Computed values

crystal, symmetry, system, measured, functional, remark, result
Mo2S3/ZnO(000-1), -, -, -, r²SCAN, -, interface energy per unit area 1.07 J/m²
LaRh2(111) on cubic HfO2(111), -, -, -, r2SCAN+rVV10, -, shortest interfacial contact distance 2.12 Å; dipole potential step across the interface -0.86 eV
GaN, F-43m, -, "band gap = 3.3 eV (zincblende, 0 K)", dielectric-dependent hybrid r2SCAN, -, calculated band gap E_g with spin–orbit coupling (SOC) 3.50 eV
ZrGe2(010) on Ag2ZnSnS4(001), -, -, -, r2SCAN+rVV10, this method failed a lab check: work of separation, work of separation 1.50 J/m²
Fm-3m PaN(100) on Pnma NaMgF3(101), -, -, -, r2SCAN+rVV10, this method failed a lab check: work of separation, work of separation 0.78 J/m²
"VSi2/Si(110), with S segregated at the interface", -, -, -, r²SCAN, -, interface energy per unit area 1.22 J/m²
"interfacial tellurium impurity on germanium lattice sites, NiGe(010) on Ge(001)", -, 0.78·10¹⁴ at./cm², -, r²SCAN, the Fermi level reaches a band edge; an idealized interface; this method failed its lab check, n-SBH shift relative to the undoped interface -0.13 eV
AuAl2/AlN(000-1), -, -, -, r2SCAN with HSE06 band edges, this method failed its lab check, electron barrier height 2.44 eV; hole barrier height 3.17 eV
"amorphous Al2O3/crystalline Rh3Mo interface, with 2 O/nm² at the interface", -, -, -, r²SCAN, a learned potential made the glass; this method failed its lab check, eWF 5.174 eV
Ca5P3O12F(11-20)/Si(111) junction, -, -, -, r2SCAN+rVV10 with HSE06 band edges, -, valence-band offset (film minus the substrate) -3.54 eV; conduction-band offset (film minus the substrate) 2.89 eV
P4/mmm TaRu(101) on I-42d ZnSnSb2(110), -, -, -, r2SCAN+rVV10, this method failed a lab check: work of separation, work of separation 2.26 J/m²
amorphous Al2Mg2O5/InSb stack, -, -, -, dielectric-dependent PBE0, a learned potential made the glass; this method failed its lab check, calculated band-gap energy of the gate insulator 6.593 eV